Formula & Symmetry & System & Method & Remark & Result \\
\hline
trigonal ordered Ga$_{0.25}$Al$_{0.75}$N (11$\bar{2}$0) & P3m1 & t$_{film}$ = 7.9 Å & DFT (PBE) & - & avg. NN distance r$_{NN}$ 1.859 Å; film thickness measured between the outermost atomic centers 6.481 Å; shortest interatomic contact 1.789 Å \\
rhombohedral cesium hexafluorobismuthate (11$\bar{2}$0) & R$\bar{3}$ & t$_{film}$ = 12.0 Å & DFT (PBEsol) & - & avg. NN distance r$_{NN}$ 2.144 Å; film thickness measured between the outermost atomic centers 11.24 Å; shortest interatomic contact 2.003 Å \\
W2Co2CSe & Pmn21 & (100) surface, 3.8 Å film & DFT (PBEsol) & - & avg. NN distance r$_{NN}$ 2.043 Å; film thickness measured between the outermost atomic centers 3.898 Å; shortest interatomic contact 1.886 Å \\
cotunnite (lead chloride) & Pnma & (010) surface plane, t$_{film}$ = 6.7 Å & DFT (r2SCAN) & - & avg. NN distance r$_{NN}$ 2.811 Å; film thickness measured between the outermost atomic centers 7.007 Å; shortest interatomic contact 2.690 Å \\
trigonal MnZnSe$_2$ (manganese zinc selenide) & P3m1 & (11$\bar{2}$0) surface plane, t$_{film}$ = 4.0 Å & DFT (PBEsol) & - & avg. NN distance r$_{NN}$ 2.395 Å; film thickness measured between the outermost atomic centers 2.509 Å; shortest interatomic contact 2.373 Å \\
tetragonal LaFePtSi$_2$ (lanthanum iron platinum silicide) & I$\bar{4}$m2 & (100) surface plane, t$_{film}$ = 8.2 Å & DFT (PBE) & doubtful & avg. NN distance r$_{NN}$ 2.459 Å; film thickness measured between the outermost atomic centers 6.554 Å; shortest interatomic contact 2.275 Å \\
Zr$_2$S$_2$TeSe & - & 2D form & DFT (PBEsol) & - & avg. NN distance r$_{NN}$ 2.607 Å; vertical distance between the top and bottom atoms 3.781 Å; length of lattice vector a 7.442 Å; b-axis length 7.448 Å; avg. distance from Se to its 3 NNs 2.685 Å; avg. distance from Te to its 3 NNs 2.905 Å \\
wurtzite AlN & P63mc & (10-10) surface, 16.2 Å film & DFT (PBEsol) & - & avg. NN distance r$_{NN}$ 1.862 Å; film thickness measured between the outermost atomic centers 14.35 Å; shortest interatomic contact 1.774 Å \\
M'-yttrium tantalate (010) & - & t$_{film}$ = 11.1 Å & DFT (PBE) & - & avg. NN distance r$_{NN}$ 1.971 Å; film thickness measured between the outermost atomic centers 10.13 Å; shortest interatomic contact 1.855 Å \\
GeBiSbTe4 & C2/m & sheet, 2 layers & rev-vdW-DF2 & - & avg. NN distance r$_{NN}$ 2.972 Å; vertical distance between the top and bottom atoms 24.86 Å; mean spacing of neighbouring layers 13.88 Å \\
tetragonal iron selenide & P4/nmm & 2D form, 3 monolayers & rev-vdW-DF2 & doubtful & avg. NN distance r$_{NN}$ 2.300 Å; vertical distance between the top and bottom atoms 13.81 Å; mean spacing of neighbouring layers 5.499 Å \\
intermetallic LuGa$_3$ & - & (111)-oriented slab, approximately 10 Å thick, with In on the outermost Ga sites & DFT (PBE) & - & avg. NN distance r$_{NN}$ 2.938 Å; vertical distance between the top and bottom atoms 8.406 Å; substituent–host NN distance in the slab 3.060 Å \\
monoclinic ordered W$_{0.8}$Mo$_{0.2}$S$_2$ & Cm & 2D form, 1 layer thick & PBE+D3(BJ) & - & avg. NN distance r$_{NN}$ 2.408 Å; vertical distance between the top and bottom atoms 3.153 Å; length of lattice vector a 3.158 Å; b-axis length 27.36 Å \\
orthorhombic intermetallic LaCoAl$_4$ (001) & Pmma & t$_{film}$ = 6.9 Å & DFT (PBEsol) & - & avg. NN distance r$_{NN}$ 2.554 Å; film thickness measured between the outermost atomic centers 5.235 Å; shortest interatomic contact 2.293 Å \\
CaBi2 & Cmcm & (001) surface, 6.8 Å film & DFT (PBEsol) & - & avg. NN distance r$_{NN}$ 3.240 Å; film thickness measured between the outermost atomic centers 4.733 Å; shortest interatomic contact 3.102 Å \\
orthorhombic HfVB$_2$ (hafnium vanadium boride) & Pmn2$_1$ & (110) surface plane, t$_{film}$ = 8.2 Å & DFT (PBEsol) & - & avg. NN distance r$_{NN}$ 2.019 Å; film thickness measured between the outermost atomic centers 7.440 Å; shortest interatomic contact 1.771 Å \\
In3Al3P3Sb2As & P31m & (10-10) surface, 12.6 Å film & DFT (PBE) & - & avg. NN distance r$_{NN}$ 2.506 Å; film thickness measured between the outermost atomic centers 11.88 Å; shortest interatomic contact 2.346 Å \\
rhombohedral Al$_2$NP (11$\bar{2}$0) & R$\bar{3}$m & t$_{film}$ = 7.8 Å & DFT (PBEsol) & - & avg. NN distance r$_{NN}$ 2.086 Å; film thickness measured between the outermost atomic centers 6.832 Å; shortest interatomic contact 1.936 Å \\
2H-gallium arsenide (10$\bar{1}$0) & - & t$_{film}$ = 13.7 Å & DFT (LDA) & - & avg. NN distance r$_{NN}$ 2.413 Å; film thickness measured between the outermost atomic centers 11.97 Å; shortest interatomic contact 2.352 Å \\
orthorhombic intermetallic Cu$_2$NiSn (001) & Cmcm & t$_{film}$ = 8.6 Å & DFT (PBE) & - & avg. NN distance r$_{NN}$ 2.596 Å; film thickness measured between the outermost atomic centers 6.978 Å; shortest interatomic contact 2.567 Å \\
cubic niobium-tin (111) & Pm$\bar{3}$m & t$_{film}$ = 7.2 Å & DFT (PBEsol) & - & avg. NN distance r$_{NN}$ 2.864 Å; film thickness measured between the outermost atomic centers 5.455 Å; shortest interatomic contact 2.837 Å \\
orthorhombic SnMgO$_2$ (tin magnesium oxide) & Aem2 & 2D form, 1 layer thick & rev-vdW-DF2 & - & avg. NN distance r$_{NN}$ 2.066 Å; vertical distance between the top and bottom atoms 7.051 Å; length of lattice vector a 4.534 Å; b-axis length 4.536 Å \\
cupric oxide & - & (101)-oriented slab, approximately 10 Å thick, with S on the outermost O sites & DFT (PBE) & - & avg. NN distance r$_{NN}$ 1.965 Å; vertical distance between the top and bottom atoms 10.19 Å; substituent–host NN distance in the slab 2.144 Å \\
monoclinic HfZrMo$_2$C$_4$ (hafnium zirconium molybdenum carbide) & C2/m & (010) surface plane, t$_{film}$ = 4.7 Å & DFT (PBEsol) & - & avg. NN distance r$_{NN}$ 2.107 Å; film thickness measured between the outermost atomic centers 3.198 Å; shortest interatomic contact 2.040 Å \\
rhombohedral CdZnAsI (11$\bar{2}$0) & R3m & t$_{film}$ = 4.4 Å & DFT (PBEsol) & - & avg. NN distance r$_{NN}$ 2.462 Å; film thickness measured between the outermost atomic centers 3.261 Å; shortest interatomic contact 2.332 Å \\
orthorhombic zirconia (100) & Pca2$_1$ & t$_{film}$ = 8.0 Å & DFT (PBE) & - & avg. NN distance r$_{NN}$ 2.019 Å; film thickness measured between the outermost atomic centers 7.391 Å; shortest interatomic contact 1.991 Å \\
monoclinic In$_2$Sb$_2$S$_3$Te$_3$ & Cm & 2D form, 1 layer thick & PBE+D3(BJ) & - & avg. NN distance r$_{NN}$ 2.720 Å; vertical distance between the top and bottom atoms 6.771 Å; length of lattice vector a 4.019 Å; b-axis length 7.064 Å \\
trigonal intermetallic AuCuSn$_2$ (10$\bar{1}$0) & P$\bar{3}$m1 & t$_{film}$ = 11.0 Å & DFT (PBEsol) & - & avg. NN distance r$_{NN}$ 2.646 Å; film thickness measured between the outermost atomic centers 9.387 Å; shortest interatomic contact 2.621 Å \\
Sn3SSe5 & R3 & sheet, 2 layers & PBE+D3(BJ) & - & avg. NN distance r$_{NN}$ 2.667 Å; vertical distance between the top and bottom atoms 9.204 Å; mean spacing of neighbouring layers 5.994 Å \\
BiSbSe2Te & R3m & sheet, 3 layers & PBE+D3(BJ) & - & avg. NN distance r$_{NN}$ 2.900 Å; vertical distance between the top and bottom atoms 26.46 Å; mean spacing of neighbouring layers 9.627 Å \\
orthorhombic boron arsenide & Fmm2 & 2D form, 3 monolayers & rVV10 & - & avg. NN distance r$_{NN}$ 1.968 Å \\
ordered Zr$_{0.5}$Ti$_{0.5}$Si & - & (010)-oriented slab, thickness ≈ 14 Å, indices referred to the ordered cell, Ta substituted for the outermost Zr & DFT (PBE) & - & avg. NN distance r$_{NN}$ 2.518 Å; vertical distance between the top and bottom atoms 11.33 Å; substituent–host NN distance in the slab 2.517 Å \\